a-HfO2 with OH coverage of 6.7 nm⁻², surface O atom (bonded to 3 Hf; 3.9 Å below the adsorbate-free surface's top heavy atom) beside intact adsorbed AlMe3, coverage 0.84 × 10¹⁴ cm⁻²; r²SCAN on r²SCAN+rVV10 geometries (remark: one small patch, and a learned potential made the glass; a bond of the surface opens); ground-state QTAIM charge of O -1.28 e; O Bader charge (core-hole state, incl. hole charge) -0.78 e
low quartz (SiO2), Si vacancy defect, charge -4, atom: O with 1 Si at 1.54 Å, 1.7 Å from the defect; r2SCAN; O Bader charge q (ground state) -1.55 e; Δq_Bader(O) relative to the pristine bulk 0.07 e